First-principles data

Crystal, Case, Functional, Result
isolated neutral Li–Zn diatomic system, lowest electronic state found, scalar-relativistic r2SCAN, E_HOMO at R = 1.3 Å -3.19 eV; E_HOMO at R = 1.4 Å -3.04 eV; E_HOMO at R = 1.5 Å -2.91 eV; E_HOMO at R = 1.6 Å -2.79 eV; E_HOMO at R = 1.8 Å -2.61 eV; E_HOMO at R = 2 Å -2.91 eV
isolated neutral Ti–Pt diatomic system, lowest electronic state found, scalar-relativistic r2SCAN, E_HOMO at R = 0.7 Å -4.02 eV; E_HOMO at R = 0.8 Å -3.86 eV; E_HOMO at R = 0.9 Å -3.93 eV; E_HOMO at R = 1 Å -3.99 eV; E_HOMO at R = 1.1 Å -3.97 eV; E_HOMO at R = 1.2 Å -3.88 eV
isolated neutral He–Kr diatomic system, lowest electronic state found, scalar-relativistic r2SCAN, E_HOMO at R = 2.2 Å -9.20 eV; E_HOMO at R = 2.4 Å -9.40 eV; E_HOMO at R = 2.6 Å -9.52 eV; E_HOMO at R = 2.8 Å -9.58 eV; E_HOMO at R = 3 Å -9.61 eV
isolated neutral He–Al diatomic system, lowest electronic state found, scalar-relativistic r2SCAN, E_HOMO at R = 0.6 Å -4.18 eV; E_HOMO at R = 0.7 Å -4.08 eV; E_HOMO at R = 0.8 Å -4.03 eV; E_HOMO at R = 0.9 Å -3.97 eV; E_HOMO at R = 1 Å -3.90 eV; E_HOMO at R = 1.1 Å -3.82 eV